{"compound": "orthorhombic TiBF", "space_group": "#63", "method": "DFT-PBE", "mass density [g/cm³]": 4.49, "energy relative to the most stable decomposition products [meV atom⁻¹]": 337, "atomization energy per atom [eV per atom]": 5.92, "DOS at EF [per eV per atom]": 0.27}
{"compound": "K4Au7Sn2", "space_group": "R-3m", "method": "DFT-r2SCAN", "computed energy band gap [eV]": 0.00}
{"compound": "monoclinic CuMnO2", "space_group": "#12", "method": "r2SCAN+U", "mass density [g/cm³]": 5.40, "energy relative to the most stable decomposition products [meV atom⁻¹]": -26, "measured": "density 5380 kg/m³ (crednerite)"}
{"compound": "monoclinic Rb(HF)F·H2O", "space_group": "#7", "method": "DFT-r2SCAN", "formation energy per atom [eV per atom]": -1.79}
{"compound": "pyrochlore Cd2Ir2O7", "method": "DFT-r2SCAN", "atomic volume [Å³ per atom]": 11.8}
{"compound": "trigonal Pd4SbTe7", "space_group": "#156", "method": "DFT-r2SCAN", "mass density [g/cm³]": 7.99, "energy relative to the most stable decomposition products [meV atom⁻¹]": 11, "atomization energy per atom [eV per atom]": 3.23, "DOS at EF [per eV per atom]": 0.31}
{"compound": "Pd6Cu2B", "space_group": "P-3m1", "method": "DFT-r2SCAN", "formation energy per atom [eV per atom]": -0.15}
{"compound": "EuOCl", "space_group": "R-3m", "method": "DFT-PBEsol", "PBEsol Eg of the non-f bands at the Hubbard-I valence [eV]": 4.2}
{"compound": "hexagonal cesium cadmium bromide", "method": "DFT-r2SCAN", "mass density [g/cm³]": 4.57, "energy relative to the most stable decomposition products [meV atom⁻¹]": -19, "atomization energy per atom [eV per atom]": 2.64, "measured": "density 4.77 g/cm³ (hexagonal)"}
{"compound": "monoclinic Lu3O3ICl2", "space_group": "#12", "method": "DFT-HSE06", "computed energy band gap [eV]": 5.47}
{"compound": "cubic Hg3S2I2", "space_group": "#199", "method": "HSE06+D3", "net magnetic moment μ [μB/atom]": 0.00}
{"compound": "rhombohedral Sr2CaBr6", "space_group": "#148", "method": "r2SCAN+rVV10", "atomic volume [Å³ per atom]": 35.1}
{"compound": "Li2InGaTe4", "space_group": "I-4", "method": "r2SCAN+rVV10", "mass density [g/cm³]": 4.74, "atomization energy per atom [eV per atom]": 3.10}
{"compound": "CoMnO3", "space_group": "R-3", "system": "start: HSE06", "method": "spin-polarised G₀W₀@HSE06 (with PBEsol+U's spin-orbit coupling added)", "Eg (HSE06+G0W0+SOC) [eV]": 2.36, "energy separation between spin-up and spin-down conduction band minima from one-shot GW on HSE06 with spin-orbit interaction [eV]": 0.50, "onset of unoccupied d states measured from EC (G0W0+SOC, HSE06 starting point) [eV]": 0.00}
{"compound": "Rb7Mn8F23", "space_group": "Amm2", "method": "r2SCAN+U", "formation energy per atom [eV per atom]": -3.00}
{"compound": "orthorhombic Y(BH4)Br2", "space_group": "#23", "method": "r2SCAN+rVV10", "net magnetic moment μ [μB/atom]": 0.00}